DD-PBE0 on HSE06 geometries predicts that the magnesium–arsenic complex (Mg_Ga–As_N) in wurtzite gallium(III) nitride (P6₃mc) (charge 0, spin 1/2, about C3v symmetry, nucleus: Ga with 3 N at 1.92 to 1.94 Å and 1 As at 2.29 Å, 2.29 Å from the atom with the most spin, mean of 3 alike) has a quadrupole coupling eQVzz/h of ⁶⁹Ga of 12.9 MHz and a net spin on the atom (in its Voronoi cell) of 0.015 electrons.